Calculated properties

According to DFT-LDA, ZrHfMo [I4mm] (on the lattice of ZrNbMo) has a N(E) within ~0.2 eV of EF of 1.479 states/eV per atom and a ⟨vF⟩ of 3.168 10⁵ m/s.
At the DFT-LDA level, AsP [#164] (remark: doubtful: it relaxed to a cell whose proportions differ from the given one's by over 8%) shows a N(E) within ~0.2 eV of EF of 0.176 states/eV per atom and a ⟨vF⟩ of 8.334 10⁵ m/s.
At the DFT-LDA level, Rb₅ClI₄ [#71] shows a calculated band gap of 3.45 eV.
At the r2SCAN meta-GGA level, Bi₂CdZn₃P₂N₈ [#1] shows a calculated minimum direct energy gap of 1.923 eV.